## a-SiO2 with an OH site density of 4.1 sites/nm², reaction O-H* + HfCl4 → O-HfCl3* + HCl at a full inhibitor layer of butyltrihydroxysilane (bound by Si(nBu)(OH)3 + H* → SiC4H11O2* + H2O; 2.8 per nm²), 1.45 nm² surface unit cell
rev-vdW-DF2//r2SCAN+rVV10 results
remark: not checked against measurements; one patch of a glass that a learned potential made; the slab has a lower form
TS energy relative to separated reactants: -0.10 eV
surface reaction barrier starting from the adsorbed state: 1.24 eV
increase in TS energy caused by the inhibitor, relative to the uninhibited surface, each at its best site: 0.37 eV
reaction energy to the adsorbed products, relative to the separated reactants: -0.22 eV
energy of the separated products relative to the separated reactants: -0.06 eV

## pristine W(110), reaction HfCl4 → HfCl3* + Cl* at a full inhibitor layer of acetic acid (bound by AcOH → C2H3O2* + ½ H2; 7.4 per nm²), 1.48 nm² surface unit cell
r2SCAN+rVV10 results
remark: not checked against measurements; from a constrained structure, not a true saddle; the inhibitors move aside, over an unknown barrier; the top may be a constrained point on the way into the layer
TS energy relative to separated reactants: 0.62 eV
surface reaction barrier starting from the adsorbed state: 1.65 eV
increase in TS energy caused by the inhibitor, relative to the uninhibited surface, each at its best site: 3.64 eV

## bare Ru(0001), reaction Ru(EtCp)2 → C14H17Ru* + H* (by C-H scission; Ru(EtCp)2 = bis(ethylcyclopentadienyl)ruthenium) at a full inhibitor layer of HCOOH (bound by HCOOH → CHO2* + ½ H2; 7.6 per nm²), 1.57 nm² cell
rev-vdW-DF2//r2SCAN+rVV10 results
remark: not checked against measurements; from a constrained structure, not a true saddle
TS energy relative to separated reactants: 2.69 eV
surface reaction barrier starting from the adsorbed state: 3.45 eV
increase in TS energy caused by the inhibitor, relative to the uninhibited surface, each at its best site: 4.53 eV

## amorphous HfO2 with 6.7 OH per nm², reaction Hf(NMe2)4 → HfC8H24N4(H)* (in which the surface's O-H bond parts, with what it took from the surface in brackets; Hf(NMe2)4 = tetrakis(dimethylamido)hafnium) at a full inhibitor layer of (diethylamino)trimethylsilane (bound by SiMe3(NEt2) + H* → SiC3H9* + C4H11N; 2.5 per nm²), less one molecule per cell,, 1.19 nm² cell
HSE06-D3(BJ)//r2SCAN+rVV10 results
remark: not checked against measurements; one patch of a glass that a learned potential made
TS energy relative to separated reactants: -0.80 eV
surface reaction barrier starting from the adsorbed state: 0.45 eV
increase in TS energy caused by the inhibitor, relative to the uninhibited surface, each at its best site: 1.68 eV

## a-Al2O3 with an OH site density of 7.2 sites/nm², reaction Mo(cht)(CO)3 → Mo(cht)(CO)2* + CO (Mo(cht)(CO)3 = tricarbonyl(cycloheptatriene)molybdenum) at a full inhibitor layer of ethanol (bound by EtOH + OH* → C2H5O* + H2O; 5.4 per nm²), less one molecule per cell,, 1.11 nm² surface unit cell
optB88-vdW//r2SCAN+rVV10 results
remark: not checked against measurements; from a constrained structure, not a true saddle; one patch of a glass that a learned potential made; the slab has a lower form
TS energy relative to separated reactants: 2.21 eV
surface reaction barrier starting from the adsorbed state: 3.37 eV
increase in TS energy caused by the inhibitor, relative to the uninhibited surface, each at its best site: 2.06 eV

## amorphous Si3N4 with 4.3 NH2 and 4.3 NH per 100 Å² of surface, reaction [CH3O3S]* + MoCl5 → Cl* + [CH3O3S]MoCl4 at a full inhibitor layer of methanesulfonic acid (bound by MeSO3H + NH2* → CH3SO3* + NH3; 3.4 per nm²), less one molecule per cell,, 1.16 nm² surface unit cell
optB88-vdW//r2SCAN+rVV10 results
remark: not checked against measurements; from a constrained structure, not a true saddle; its edge-sharing tetrahedra may be unusually reactive; one patch of a glass that a learned potential made; the slab has a lower form
TS energy relative to separated reactants: 1.73 eV
surface reaction barrier starting from the adsorbed state: 2.91 eV